DFT results

dried amorphous SiO2, with strained, exposed Si and 1.4 free OH per nm², C atom (bonded to 2 H and 2 C; one of 2 alike) of intact adsorbed trimethyl(pyrrolidino)silane, coverage 0.69 per nm² by r2SCAN ΔSCF on r2SCAN+rVV10 geometries (remark: its lab check passed, but had no case like this; one small patch, and a learned potential made the glass; the surface is metastable, as it has a lower form) => core-level C 1s binding energy (from the vacuum level of the adsorbate-free surface, calibrated to one measured line) 290.74 eV